Simulation summary

- monoclinic NaOH·3H2O (space group Cm, monoclinic): r2SCAN magnetic moment 0.00 μB/atom
- CsCrF3 (space group I4/mcm): r²SCAN+rVV10 magnetic moment 0.00 μB/atom
- orthorhombic Bi1 O4 Ta1 (space group Cmc21, orthorhombic): r2SCAN magnetic moment 0.00 μB/atom
- orthorhombic Ni1 P2 Ti2 (space group Pnma, orthorhombic): r2SCAN magnetic moment 0.00 μB/atom
- orthorhombic Ag1 Cs1 K1 Sb1 (space group Pnma, orthorhombic): r²SCAN+rVV10 magnetic moment 0.00 μB/atom
- rhombohedral Ca1 Ga2 P2 (space group R-3m, rhombohedral): HSE06 magnetic moment 0.00 μB/atom
- rhombohedral Co4 Hg1 Sn1 Ti2 (space group R-3m, rhombohedral): r2SCAN magnetic moment 0.00 μB/atom
- orthorhombic Br9 Cs2 K2 Rb5 (space group Amm2, orthorhombic): r²SCAN+rVV10 magnetic moment 0.00 μB/atom
- orthorhombic O6 Os2 Pb1 (space group Cmmm, orthorhombic): r2SCAN magnetic moment 0.00 μB/atom
- LaAlO3 (space group I4/mcm): r2SCAN magnetic moment 0.00 μB/atom
- orthorhombic Os1 P4 Si2 (space group Cmc21, orthorhombic): r2SCAN magnetic moment 0.00 μB/atom
- orthorhombic Cs1 F6 V1 Zn1 (space group Imma, orthorhombic): r2SCAN magnetic moment 0.00 μB/atom